Computed values

1. KH2N [P2_1/m, monoclinic]: AM05 low-frequency dielectric constant 14.5